Compound	Symmetry	Case	Theory	Strain energy per atom [meV/atom]	Average in-plane stress (tensile positive) [GPa]
InAl2N3	I-4m2	-3% biaxial strain in the (001) plane	optB88-vdW	16.38	-7.391
tetragonal B₂NAs	P4̄m2	+2% biaxial strain parallel to (001), zero out-of-plane strain	DFT-LDA	11.40	9.395
orthorhombic MgZnSSe	Pmm2	+1.6% biaxial strain parallel to (010)	PET-OMat-S (machine-learned potential)	3.734	1.564
trigonal ordered In₀.₅Al₀.₅P	P3m1	-1.6% biaxial strain parallel to (0001)	GFN1-xTB (tight binding)	5.418	-2.330
trigonal ordered Mg₀.₅Zn₀.₅O	P3m1	-1.5% biaxial strain parallel to (0001)	MACE-MPA-0 (machine-learned potential)	3.747	-3.337
tetragonal B₃N₂P	I4̄m2	+2% biaxial strain parallel to (100)	GFN1-xTB (tight binding)	12.97	12.88
wurtzite Si₀.₅Ge₀.₅	-	+3.6% biaxial strain parallel to (0001), zero out-of-plane strain	r2SCAN meta-GGA	34.78	6.839
tetragonal ordered Sc₀.₅In₀.₅N	P4̄m2	+1% biaxial strain parallel to (001)	PET-MAD-S 1.6 (machine-learned potential)	1.188	1.242